ferroelectric orthorhombic HfO2, O_{i}–O_{i} pair, charge +1, spin 1/2, about C1 symmetry, nucleus: O with 1 O at 1.43 Å and 3 Hf at 2.08 to 2.73 Å, part of the defect, 3.19 Å from the atom with the most spin by r²SCAN on HSE06 geometries (remark: this charge is never the stable one; the electron may be partly the host's own; in a test radical the isotropic part was over 25% off the all-electron value) -> isotropic hyperfine parameter a for ¹⁷O -7.88 MHz, anisotropic ¹⁷O hyperfine coupling constant b (A∥ = a + 2b) -10.6 MHz
α-Al2O3 (R-3c), Ge_{Al}–F_{O} pair, charge +1, spin 1/2, about C1 symmetry, nucleus: O with 3 Al at 1.85 to 1.99 Å and 1 Ge at 1.89 Å, 1.89 Å from the atom with the most spin by r²SCAN on HSE06 geometries (remark: this charge is never the stable one; in a test radical the isotropic part was over 25% off the all-electron value) -> isotropic hyperfine parameter a for ¹⁷O -97.6 MHz, anisotropic ¹⁷O hyperfine coupling constant b (A∥ = a + 2b) -19.2 MHz